Calculated properties

DFT (r2SCAN) gives Rh2Se3 (R-3) a magnetization M of 0.0 μ_B/atom.
DFT (r2SCAN) gives ZrCo2Ag (P3) an atomic volume of 15 A^3/atom.
DFT (r2SCAN) predicts that SrCoP (I41md) has an energy of the lowest non-altermagnetic order relative to the lowest altermagnetic order of -58.7 meV per magnetic atom.
r2SCAN+DMFT at 600 K with a fixed double counting, paramagnetic predicts that FeRhAl2 (I4/mmm) (double counting: fixed, bands: r2scan, kelvin: 600) has a paramagnetic DMFT band gap of 0.0 eV, a DMFT long-time local moment along one axis in the paramagnetic state, maximum over sites of 0.55 μ_B and a maximum instantaneous local moment along a single axis (DMFT) of 1.67 μ_B.